{"formula": "Sr₄La", "sg": "#166", "xc": "PET-OMAD-S (machine-learned potential)", "E_f [eV atom⁻¹]": 0.1}